First-principles data

crystal; symmetry; system; functional; result
Hf2AgN; Cmcm, #63; -; DFT (r2SCAN); formation enthalpy -1.03 eV/atom
tapiolite-(Mn) (manganese(II) tantalate); -; -; HSE06 (on a learned potential's structures, which DFT didn't relax again where its forces were small, with any size correction from that potential's own relaxations, and in HSE06's lattice); Em (Cu_i, lowest-barrier path, HSE06) 0.611 eV
HgCd3Te4; P-4m2, #115; -; r2SCAN+rVV10; formation enthalpy -0.42 eV/atom
InGa2AlO6; Cm, #8; (010) face; HSE06, as a correction to r2SCAN+rVV10; "HSE06 ionisation potential (IP) 8.52 eV; hybrid-functional (HSE06) electron affinity at the most stable facet 4.43 eV"